DFT results

Compound, Space group, Functional, Mean electron effective mass [m_e]
actinium chloride, P63/m, DFT (PBEsol), 0.87